DFT results

At the mBEEF level, inverse perovskite Ti3InN ((111) in-plane biaxial strain of -1.2%) shows a cell volume per atom of 14.5 Å3/atom.
At the PET-OMat-S (machine-learned potential) level, CdSnSTe (P1, #1) shows a cell volume per atom of 27.9 Å3/atom.